Q: What does HSE06 give for cubic TaOsSb (space group F$\bar{4}$3m)?
A: The calculated band gap is 1.2 eV.

Task: estimate the HSE06 result for LiInSi$_2$O$_6$ pyroxene.
Answer: calculated band gap 5.7 eV

Task: estimate the revTPSS result for cubic Ir$_3$Cu (space group Pm$\bar{3}$m).
Answer: calculated band gap 0.0 eV

Task: estimate the GW (G0W0@HSE06) result for tetragonal ordered Mg$_{0.5}$Hg$_{0.5}$Te (space group I$\bar{4}$2d) (start: HSE06).
Answer: calculated band gap 2.0 eV

Task: estimate the HSE06 result for monoclinic zinc arsenate (Zn$_3$(AsO$_4$)$_2$) (space group P2$_1$/c).
Answer: calculated band gap 4.2 eV

Task: estimate the HSE06 result for tetragonal ordered Hg$_{0.75}$Zn$_{0.25}$Te (space group I$\bar{4}$2m).
Answer: calculated band gap 0.5 eV

Task: estimate the HSE06 result for tetragonal Tl$_2$CdSnS$_4$ (space group I$\bar{4}$2m).
Answer: calculated band gap 1.4 eV

Q: What does HSE06 give for tetragonal In$_2$BiSe (space group I4$_1$/amd)?
A: The calculated band gap is 0.0 eV.